First-principles data

HISS+SOC predicts that Mg<sub>2</sub>CdHgSe<sub>4</sub> (I-4) (remark: without LO-TO splitting) has an ω<sub>max</sub>(Γ) of 294 1/cm.

LDA predicts that Cu<sub>3</sub>In (Pm-3m) (fixed Ag<sub>3</sub>In cell) (remark: without LO-TO splitting) has an ω<sub>max</sub>(Γ) of 101 1/cm.